HSE06 run on AcFeO3 (Imma) finished: theoretical band gap Eg = 3.69 eV
HSE06 run on CsF3 (R-3m) finished: theoretical band gap Eg = 4.06 eV
r2SCAN run on ordered NaBa0.8Sr0.2MgGaSe4 (P1) finished: theoretical band gap Eg = 2.75 eV
HSE06 run on Na4Al4Si19 (I-43m) finished: theoretical band gap Eg = 0.85 eV
HSE06 run on MgSi2P2Cl2 (R-3m) finished: theoretical band gap Eg = 2.10 eV
HSE06 run on SnTc2O8 (P-3) finished: theoretical band gap Eg = 1.84 eV
r2SCAN+rVV10 run on PbSe2 (I4/mcm) (remark: without spin-orbit coupling) finished: theoretical band gap Eg = 0.00 eV
HSE06 run on HgW6O18 (P6) finished: theoretical band gap Eg = 0.93 eV